N (space group C2/m), at 1 GPa
functional: HSE06+D3
unit cell dimension b: 4.714 Å
cell length c: 3.470 Å
volumetric mass density: 1.272 g/cm^3
mean distance to the closest neighbouring atom: 1.102 Å
minimum first-shell coordination distance d_min of N: 1.102 Å
longest N bond length in the first coordination shell: 1.102 Å
measured: N (solid) at ambient pressure: density 1.03 g/cm³ (frozen solid)

Au₅Co (space group Cmmm), nonmagnetic calculation
functional: DFT-PBEsol
unit cell dimension b: 12.09 Å
cell length c: 3.879 Å
volumetric mass density: 18.16 g/cm^3
mean distance to the closest neighbouring atom: 2.751 Å

AsFCl₂ (space group Cm)
functional: rev-vdW-DF2
remark: doubtful
unit cell dimension b: 10.62 Å

C₁₂H₆Te₆ (space group C2/c)
functional: r2SCAN+D3(BJ)
remark: doubtful
unit cell dimension b: 9.124 Å